DFT results

Formula; Space group; System; Theory; Remark; Result
monoclinic hafnium oxide; P2₁/c, monoclinic; point defect Mo_Hf, charge +1, spin 1/2, about C1 symmetry, nucleus: Hf with 7 O at 2.03 to 2.24 Å, 3.29 Å from the atom with the most spin; PBEsol on HSE06 geometries; -; net spin on the atom (in its Voronoi cell) 0.002 electrons
wurtzite gallium nitride; P6₃mc, hexagonal; B hopping between interstitial positions, path: the lowest for long-range travel within one plane, charge +3; hybrid DFT (HSE06); "a rival form or path lies close; not checked against measurements"; "migration volume (positive if pressure raises the barrier) 1.1 Å³; slope of the migration barrier with tensile biaxial strain in the (001) plane -58 meV/%; slope of the migration barrier with tensile strain under uniaxial stress along [100] (minimum over orientations) -61 meV/%; slope of the migration barrier with tensile strain under uniaxial stress along [100] (maximum over orientations) 27 meV/%"
the transition state of the gas-phase silylation Cu(hfac)(vtms) + SiH4 → Cu(SiH3)(vtms) + Hhfac; -; "singlet path; Hhfac: hexafluoroacetylacetone (enol), hfac: hexafluoroacetylacetonate, vtms: vinyltrimethylsilane, SiC5H12"; ωB97X-D3(BJ); -; "H-O distance (forming bond) 1.21 Å; H-O Mayer bond order (forming bond) 0.43"
PtSi; Pnma; Al on Si's site; DFT (PBEsol); the crystal distorts easily, so it may depend on the cell; "relaxation volume (192-site supercell) 0.5 Å³; distance from the defect atom to the nearest Pt atom 2.50 Å; Bader charge of the Al defect atom 2.05 e"
the aqueous cleavage of the Si-O bond of Si(OH)2F-OSi(OH)3 (a cluster model of SiO2) by water (helped by HF); -; 3 further explicit waters, etchant at 1 mol/L, associative path; PBE0-D3(BJ)/SMD//B3LYP-D4; "this method missed its lab check; the change with temperature is unreliable"; log10 of the Eyring rate per bond in s⁻¹ (80 °C, 1 mol/L of etchant) -0.5
a free-standing (100) film of 6 cation layers cut from β (C2/m) Ga2O3; -; indexed on a 12.2 × 3.0 × 5.8 Å cell, 2×1 cell, with 2 HCl taken up on each face per 35 Å² cell; r²SCAN on r²SCAN+rVV10 geometries; not checked against measurements; "surface energy (mean of both faces, relative to the crystal and free HCl at 0 K) 0.0 J/m2; energy relative to the bulk β (C2/m) phase and free HCl at 0 K -8.4 meV per cation; energy change from the bare film (per HCl taken up, negative if favorable) -0.794 eV"
amorphous InZnO_x (In/Zn = 1/1); -; "O atom (bonded to 3 In; 3.15 Å from the defect) at an O vacancy holding two H (charge 0; as two H on metals; the missing O was bonded to 4 In; nearest metals In at 2.1 Å, In at 2.1 Å, In at 2.3 Å, In at 2.5 Å and In at 3.5 Å)"; DFT (r2SCAN); "such values missed their lab check; a learned potential made the glass; includes a lasting rearrangement of the glass"; "quadrupole coupling C_Q of ¹⁷O 3.16 MHz; field-gradient asymmetry η 0.83"
Al(111) with 8.2 H/nm² on the terrace; -; etch step *AlH + *H → AlH2(g) (the Al is an adatom, and takes H from the terrace), surface area of 1.10 nm² per cell; transition-state theory on RPBE//r²SCAN+rVV10; "not checked against measurements; the products lie above the transition state"; log10 of the rate constant of crossing the barrier in s⁻¹ (25 °C) 11.2
otherwise clean GaAs(111)A-2×2; -; reaction H* + H* → H2(g) (recombinative desorption) at two bonded surface atoms (Ga-H and As-H), A = 1.66 nm² per surface cell; r²SCAN+rVV10; -; "zero-point correction to the activation barrier -0.09 eV; zero-point correction to the reaction energy (to the separated products) -0.12 eV"
the aqueous equilibrium C9H7NO ⇌ C9H6NO⁻ + H⁺; -; ligand, in any protonation state: 8-hydroxyquinolinate; PBE0-D3(BJ)/SMD//B3LYP-D4 with no outer waters and a literature proton hydration energy; "the same calculation in ωB97M-V/SMD missed its lab check; the method's mean absolute error on like measurements is 3.8 log units"; pKa at 25 °C 16.2
CH2F2 adsorbed on Ir(211); -; -; optB88-vdW//rev-vdW-DF2; the same calculation in rev-vdW-DF2 missed its lab check on binding energies; "harmonic free energy of adsorption at 10 Pa (200 °C) 0.72 eV; harmonic free energy of adsorption at 10 Pa (300 °C) 0.93 eV; harmonic free energy of adsorption at 10 Pa (400 °C) 1.14 eV"
decomposition of CH₃O* to CH₃* and O* on the Sc/Si-terminated (010) surface of ScSi indexed with c < a < b; -; -; rev-vdW-DF2; this method missed its lab check; activation barrier from the adsorbed reactant 1.63 eV
H₃PO₄-promoted aqueous-phase hydrolysis of the Si-O linkage in the Si(OSiH₃)(OH)F-OSiH₃ cluster representing SiO₂; -; with 3 extra explicit water molecules and 1 M etchant, via an associative route; r²SCAN-D4/SMD//B3LYP-D4; this method missed its lab check; Gibbs energy of the product complex relative to the separated reactants (25 °C) 20.9 kJ/mol
cyclo[C(CH₂CH₃)CH₂CH₂CH₂CH₂]_ads → cyclo[C(CH₂CH₃)CH₂CH₂CH₂CH]_ads + H_ads at the rhodium (111) surface; -; -; optB88-vdW//rev-vdW-DF2; not checked against measurements; reaction energy (each species adsorbed separately) -0.42 eV
gas-phase dissociation GeMe(SiH3) → Ge(SiH3) + CH3; -; -; ωB97M-V//ωB97X-D3(BJ); not checked against measurements; bond dissociation energy at 0 K 2.65 eV
gas-phase dissociative ionization e⁻ + BMeEt → BMe⁺ + C2H5 + 2 e⁻; -; -; r²SCAN-D4//ωB97X-D3(BJ); not checked against measurements; thermochemical threshold energy at 0 K 11.60 eV
F/CoSi₂(100), Si-terminated, CaF2-type substrate, one adsorbed F atom per cell; -; simulation cell covering 113 Å² of surface; DFT (r2SCAN); "not checked against measurements; the bare face reconstructs in this cell"; "fraction of reflected electrons that keep their in-plane wavevector 0.45; fraction of electrons reflected into another band 0.47"
the gas-phase dissociative electron attachment e⁻ + MoBr4 → MoBr3⁻ + Br; -; -; r²SCAN-D4//ωB97X-D3(BJ); not checked against measurements; thermochemical threshold energy at 0 K 0.59 eV
C dangling bond (backed by three Si, a C adatom over a second-layer C) near the interface of nitrided SiO2 on the polar faces of 4H-SiC; -; 0.5 Å into the amorphous SiO2 from interface 1, the Si face, (0001), of 4H-SiC against nitrided SiO2, total charge 0, reaction: C• + H2 → C-H + H; HSE06 + transition-state theory with a kT/h prefactor; "one path at one site in one model; this method missed its lab check"; "log10 of the zero-point-corrected forward rate per second (at 125 °C) 9.7; log10 of the zero-point-corrected forward rate per second (at 400 °C) 11.2; log10 of the zero-point-corrected reverse rate per second (at 125 °C) 8.3; log10 of the zero-point-corrected reverse rate per second (at 400 °C) 10.4"
bare NiSi(010), in the setting Pnma, whose b is the shortest axis; -; "surface Si atom (bonded to H, 4 Ni and Si; 0.2 Å above the adsorbate-free surface's top heavy atom) beside adsorbed atomic H, coverage 0.89 per nm²"; r²SCAN ΔSCF on r²SCAN+rVV10 geometries; "its lab check passed, but had no case like this; the thin slab distorts; the surface is metastable, as it has a lower form"; "core-level Si 2p3/2 binding energy (from the Fermi level, calibrated to one measured line) 99.15 eV; core-level Si 2p3/2 binding-energy shift (relative to the substrate's own line) -0.41 eV; initial-state part of the Si 2p3/2 shift (relative to the substrate's own line) -0.51 eV; final-state (screening) part of the Si 2p3/2 shift (relative to the substrate's own line) 0.10 eV"
one Sb atom filling a monovacancy 1.9 Å beneath the Pd(100) surface; -; -; r²SCAN+rVV10 on rescaled rev-vdW-DF2 geometries; the same calculation in rev-vdW-DF2 missed its lab check on pure metals; "substitution energy (Sb taken from gaseous SbH3 minus 3/2 H2, Pd returned to solid Pd) -3.61 eV; segregation energy (from the like site 3.9 Å deep, negative if this site is favored) -0.09 eV"
Gd-doped polar orthorhombic ZrO₂ (Pca2₁) with Gd on 6.25% of cation sites and charge-compensating vacancies on 1.56% of O sites; -; film orientation (111), biaxial strain -1%, alloy model: one Zr₃₀Gd₂O₆₃ SQS, domain state: single, tensor axes: 1 = long axis, 3 = P direction from the fluorite reference; DFT (r2SCAN); "not checked against measurements; functionals disagree widely"; piezoelectric constant d33,f of a clamped film (along its normal) -2.11 pm/V
Si–H bond oxidation by peracetic acid (PAA) in water for the Si(GeH₃)(SiH₃)(OH)-H cluster model of SiGe; -; 1 M etchant, 3 extra explicit solvent waters, competing path to the lowest found, oxidation in multiple steps; r²SCAN-D4/SMD//B3LYP-D4; this method missed its lab check; Gibbs energy barrier at 25 °C (largest rise from the reactants or any minimum reached first) 61.7 kJ/mol
the reaction Ni(tmeda)Cl2* + Al(CH3)2* → Ni(tmeda)Cl* + Al(CH3)2Cl* on Al/Ni-terminated NiAl(110); -; tmeda: tetramethylethylenediamine; harmonic transition-state theory on RPBE//rev-vdW-DF2; "only an estimate, as no saddle converged; further bonds break past the saddle"; "log10 of the forward rate constant in s⁻¹ (200 °C, per site at unit coverages) 7.4; log10 of the forward rate constant in s⁻¹ (300 °C, per site at unit coverages) 8.1; log10 of the forward rate constant in s⁻¹ (400 °C, per site at unit coverages) 8.5; log10 of the backward rate constant in s⁻¹ (300 °C, per site at unit coverages) 2.4"